V3Mn3Ga2N2 [P-4m2], -1% biaxial strain in the (110) plane; MACE-MPA-0 (machine-learned potential); volume per atom: 11.8 Å^3/atom
SrZn2Ge2 [I4/mmm], at 0.5 GPa; DFT-PBEsol; volume per atom: 19.7 Å^3/atom
SrCa2F6 [P-3m1]; DFT-PBEsol; elastic constant C13: 59.62 GPa; elastic constant C33: 126.0 GPa; elastic constant C44: 45.34 GPa
Sn4SSe2Te [Cm]; DFT-PBEsol; volumetric mass density: 6.151 g cm⁻³; mean nearest-neighbor separation: 2.923 Å; lattice parameter a: 14.05 Å; cell length b: 4.236 Å; c lattice constant: 7.290 Å; conventional unit cell angle β: 99.58 °